Simulation summary

With transition-state theory on optB88-vdW//r2SCAN+rVV10 (no better than guessing on published processes), we obtain for the initial uptake of MoCl5 after the inhibitor butylphosphonic acid (100 Pa; a full layer wherever it stays) on bare Mo(110) versus AlN(0001), with NH2 on three in four of the top Al atoms and NH3 on the rest (precursor supplied at 10 Pa) (remark: r2SCAN+rVV10 missed its lab check on sticking probabilities; first steps on ideal surfaces, not a film's selectivity; the limits are for a further step that takes 1 s or no time; this approach missed its lab check on selectivity) a lower bound on the uptake rate on Mo(110) relative to that on AlN at 250 °C, as log10 of -36.0 and an upper bound of log_10(r_Mo(110)/r_AlN), r = uptake rate, at 250 °C of 2.9.